HSE06 on r2SCAN geometries gives an O atom (bonded to 1 In and 2 Ga; 3.27 Å from the defect) at interstitial H (charge +1; as a hydroxyl; nearest metals Zn at 2.3 Å, In at 2.7 Å, In at 2.7 Å, In at 2.8 Å and Zn at 3.0 Å) in non-crystalline InGaZnO$_{4}$ formed by cooling at 3 kelvin per picosecond (remark: such values missed their lab check; a learned potential made the glass) a ¹⁷O NMR quadrupolar coupling parameter C_Q of 5.08 MHz.